1. triclinic ZnAlPO (P1, No. 1): r²SCAN+rVV10 E_form -1.5 eV/atom
2. Co2Be (I4/mmm): DFT (r2SCAN) E_form -0.1 eV/atom
3. CaPb2SnTe4 (P4/mmm), (001) surface: r²SCAN+rVV10 surface energy γ 0.4 J m⁻²
4. monoclinic V2Te3 (C2/m, No. 12): r²SCAN+rVV10 highest magnetic moment on any atom 2.29 μB, magnetisation μ0M 0.00 T, magnitude of the spin polarisation P at the Fermi energy 0.00 %, E(lowest non-FM order) − E(FM) -64 meV per magnetic atom
5. Bi4Fe2O9 (C2): r²SCAN+rVV10 stabilisation energy of non-collinear magnetic order with respect to the lowest-energy collinear order 6.1 meV per magnetic atom, non-collinear energy gain ΔE at fixed cell and atomic positions 6.2 meV per magnetic atom, noncoplanar stabilization energy relative to the most stable coplanar or collinear spin configuration 0.0 meV per magnetic atom, stabilization energy of the most stable spin configuration found, collinear or not, relative to the trial's own configuration 6.1 meV per magnetic atom, angle between the nearest non-collinear spins 147 degrees, net magnetization per magnetic atom after relaxation of the spin directions 0.00 μB
6. YScO3 (R3c): r²SCANh computed band gap Eg 6.1 eV; vs observed: YScO3 (phase not stated): band gap 5.8 eV (film, co-sputtered on Ge)
7. tetragonal Cs2TlMnCl6 (P4/mmm, No. 123): r²SCAN+rVV10 modulus of elasticity in shear 15 GPa, elastic modulus 38 GPa
8. triclinic LaSc2NbS6 (P-1, No. 2): r²SCAN+rVV10 highest magnetic moment on any atom 0.40 μB, magnetisation μ0M 0.00 T, E(lowest non-FM order) − E(FM) -7 meV per magnetic atom
9. triclinic ScTiOsO6 (P1, No. 1): r²SCAN+U magnetic moment per atom 0.0 μB per atom
10. Sc4TcRuCdAl (P4/mmm): DFT (r2SCAN) bulk modulus B 105 GPa
11. rhombohedral La4Rh3Se (R-3m, No. 166): DFT (r2SCAN) E_form -1.1 eV/atom
12. tetragonal AuAs3 (I-42d, No. 122): r²SCAN+rVV10 bulk modulus B 73 GPa